According to RPBE, interstitial N at the coincidence interface of Si-terminated CoSi2(111) with β-Si3N4(0001) (one solute per 0.49 nm² of interface, lattice-matched at 4:1 surface cells with a 0° twist, mismatch strain of -1.2% and -1.2% taken up by Si<sub>3</sub>N<sub>4</sub>) (remark: the same calculation in r2SCAN missed its lab check; an idealized interface, with no sites tried inside the Si3N4; the fracture surfaces are metastable; includes a transfer of charge that parted faces wouldn't have) has a Rice-Wang ΔW<sub>sep</sub> per solute, solute retained on the cleaved Si<sub>3</sub>N<sub>4</sub> surface (< 0 embrittling) of 0.69 eV.
According to RPBE, aluminum at the Σ13 (431)[-111] symmetric tilt boundary of body-centered cubic Mo (one solute per 1.01 nm² of boundary area) (remark: only its sign in r2SCAN was checked against measurements) has a Rice-Wang change in work of separation per solute atom, solute at its most stable site on either fracture surface (negative if embrittling) of -0.76 eV.
At the RPBE level, As on the Si site at the (113) twin boundary in C54 TiSi<sub>2</sub> (A = 0.72 nm² per solute, unit cell set with c > b > a) (remark: not checked against measurements; the fracture surfaces are metastable) shows a free-surface minus interface segregation energy per solute atom (Rice-Wang, negative = embrittling), with the solute at its as-cleaved surface site of -0.88 eV.
At the DFT (PBEsol) level, Ru segregated at the Σ5 (210)[001] symmetric tilt grain boundary in fcc Cu (one solute per 0.86 nm² of boundary area) (remark: only its sign in r2SCAN was checked against measurements) shows a free-surface minus interface segregation energy per solute atom (Rice-Wang, negative = embrittling), with the solute at its as-cleaved surface site of 1.19 eV.
At the DFT (r2SCAN) level, interstitial H at the coincidence interface of B20 CoSi(001) with bcc Ta(110) (interfacial solute density of one atom per 1.15 nm², 6:15 surface cells in coincidence at 1°, tantalum layer strained by 2.7% and -3.2%) (remark: this method missed its lab check; an idealized interface, with no sites tried inside the Ta; the host has moments that may be an artifact; the interface was relaxed in a higher electronic state; the conductor would break within itself first) shows a free-surface minus interface segregation energy per solute atom (Rice-Wang, negative = embrittling), with the solute on the Ta fracture surface of -0.61 eV and a work of separation with solute minus that without, per area (solute on the Ta side of the fracture) of -0.08 J/m^2.
According to DFT (PBEsol), the B interstitial at the CoSi<sub>2</sub>(111)/3C-SiC(111) coincidence interface with both sides Si-terminated (one solute per 1.10 nm² of interface, lattice-matched at 9:13 surface cells with a 13.9° twist, mismatch strain of 1.5% and 1.5% taken up by SiC) (remark: the same calculation in r2SCAN missed its lab check; an idealized interface, with no sites tried inside the SiC; includes a transfer of charge that parted faces wouldn't have) has a Rice-Wang ΔW<sub>sep</sub> per solute, solute retained on the cleaved SiC surface (< 0 embrittling) of -0.34 eV.
At the DFT (PBEsol) level, P replacing Si at the (103)[010] STGB in C11b WSi<sub>2</sub> (one solute per 1.00 nm² of boundary area) (remark: not checked against measurements) shows a free-surface minus interface segregation energy per solute atom (Rice-Wang, negative = embrittling), with the solute at its as-cleaved surface site of -0.65 eV.
According to DFT (PBEsol), W impurity at the coincidence-matched Cu(111)/Ta(110) (bcc) heterointerface (interfacial solute density of one atom per 0.78 nm², 14:10 surface cells in coincidence at 10.2°, tantalum layer strained by 3.1% and -2.7%) (remark: the same calculation in r2SCAN missed its lab check; an idealized interface, with no sites tried inside the Ta; the conductor would break within itself first) has a free-surface minus interface segregation energy per solute atom (Rice-Wang, negative = embrittling), with the solute on the Cu fracture surface of 1.00 eV.